amorphous SiO2 surface with an OH density of 4.1 nm⁻², etch step (*O)2Si(OH)2 + HF(g) + NH3(g) → (*O)2SiF(OH) + H2O(g) + NH3(g) (HF replacing OH, with NH3 as the proton's relay), Si site, starting Si-O bonds (Å): 1.60, 1.63, 1.64, 1.64, cell 1.45 nm² by ωB97M-V//r²SCAN+rVV10 with a CCSD(T) cluster correction (remark: r2SCAN+rVV10 missed its lab check on barriers; one patch of a glass that a learned potential made; one site of one small amorphous model; the surface is metastable, as it has a lower form) => barrier height measured from the adsorbed state 0.61 eV, transition-state energy relative to the separated reactants -0.94 eV, reverse barrier from an intermediate 0.20 eV, largest cumulative energy rise from any state to a later one on the reaction and desorption pathway 1.30 eV
hydroxylated (-111) surface of monoclinic HfO2, bearing 2.3 terminal and 2.3 bridging OH groups per square nanometre, reaction O-H* + Cu(dmap)2 → O-Cu(dmap)* + Hdmap (first ligand exchange; dmap = 1-dimethylamino-2-propoxo), 1.31 nm² surface cell by ωB97M-V//r²SCAN+rVV10 (remark: r2SCAN+rVV10 missed its lab check on barriers) => ΔE‡ (from the adsorbed state) 0.26 eV, transition-state energy relative to the separated reactants -2.16 eV, reverse reaction barrier relative to the adsorbed product state 0.69 eV